DFT results

Si6GeSn5 (Cm, no. 8), neutral Ge_Si defect (site 3 of 6), 36-atom cell | r²SCAN | density of states within about 0.4 eV of the Fermi level 0.093 states/eV per atom
Sc3Co2In4 (P-6, no. 174) | r²SCAN | density of states within about 0.4 eV of the Fermi level 0.520 states/eV per atom | spin polarisation near the Fermi level -17.28 % | largest spin moment on one atom 0.945 μB
HfTa5Mo6 (Immm, no. 71) | rMS-RPBEl | density of states within about 0.4 eV of the Fermi level 0.912 states/eV per atom
W5MoIr5Cu (Pm, no. 6), vanadium atom occupying a tungsten lattice site (site 5 of 5), 1 in 10 | HSE | density of states within about 0.4 eV of the Fermi level 0.481 states/eV per atom
mitrofanovite Pt3Te4 (R-3m), Cd substituting for Pt (next to 3 Pt and 3 Te), 1 in 12 | TM | density of states within about 0.4 eV of the Fermi level 0.350 states/eV per atom
TiPt3Se8 (P-3m1), neutral Se-on-Pt antisite (site 2 of 2), 36-atom cell | MS0 | density of states within about 0.4 eV of the Fermi level 0.207 states/eV per atom
Ca5PdGa2 (Fmmm), Cd substituting for Ga, 1 in 8 | r²SCAN | density of states within about 0.4 eV of the Fermi level 0.698 states/eV per atom
HfZrRe4 (P63mc) | AM05 | density of states within about 0.4 eV of the Fermi level 0.901 states/eV per atom
Au6Sn2Bi (C2/c, no. 15), Sb_Bi defect, 1 in 4 | GGA-PBEsol | density of states within about 0.4 eV of the Fermi level 0.370 states/eV per atom
Ru2Cl5I (Amm2, no. 38), Mn_Ru defect, 1 in 8 | r²SCAN | density of states within about 0.4 eV of the Fermi level 0.575 states/eV per atom | spin polarisation near the Fermi level 34.80 % | largest spin moment on one atom 4.140 μB
Ca3FeN3 (P63/m), neutral N vacancy, 28-atom cell | r²SCAN | density of states within about 0.4 eV of the Fermi level 0.247 states/eV per atom | spin polarisation near the Fermi level 15.48 % | largest spin moment on one atom 2.581 μB
SrPdAs (P63/mmc), Co substituting for Pd, 1 in 8 | WC (remark: doubtful) | density of states within about 0.4 eV of the Fermi level 0.545 states/eV per atom
Nb5Si3 (P63/mcm) | LDA | density of states within about 0.4 eV of the Fermi level 0.722 states/eV per atom
Hf3Zr2Se6Te4 (P3m1, no. 156), Ta_Zr defect (site 1 of 2), 1 in 6 | LDA | density of states within about 0.4 eV of the Fermi level 0.300 states/eV per atom
Y4Si3 (I-43d, no. 220) | GGA-PBEsol (remark: doubtful: the average over energy may be far from the value at the Fermi level itself, and can even change the other way) | density of states within about 0.4 eV of the Fermi level 0.444 states/eV per atom
ScAgGa (P-6m2, no. 187), neutral Va_Sc defect, 36-atom cell | GGA-PBEsol | density of states within about 0.4 eV of the Fermi level 0.603 states/eV per atom
Y3Ag2Al7 (C2/m, no. 12) | HSE | density of states within about 0.4 eV of the Fermi level 0.290 states/eV per atom
MgAgCu2 (I-4m2, no. 119), neutral Cu_Ag defect, 32-atom cell | r2SCAN+SOC | density of states within about 0.4 eV of the Fermi level 0.283 states/eV per atom
CoGe2 (cobalt digermanide) (Fm-3m, no. 225) | r²SCAN | density of states within about 0.4 eV of the Fermi level 0.477 states/eV per atom
VPdAu (C2/c, no. 15) | HSE | density of states within about 0.4 eV of the Fermi level 0.482 states/eV per atom
A15 V3Sn, Ti_Sn defect, 1 in 8 | HSE | density of states within about 0.4 eV of the Fermi level 0.828 states/eV per atom
TaN (tantalum(III) nitride) (P-62m, no. 189) | GGA-PBEsol | density of states within about 0.4 eV of the Fermi level 0.115 states/eV per atom
W2N (P63/mmc), S substituting for N, 1 in 8 | GGA-PBEsol | density of states within about 0.4 eV of the Fermi level 0.567 states/eV per atom
Y2Cu4AlGe3 (C222, no. 21), Sn_Ge defect (5-fold site), 1 in 9 | r²SCAN | density of states within about 0.4 eV of the Fermi level 0.303 states/eV per atom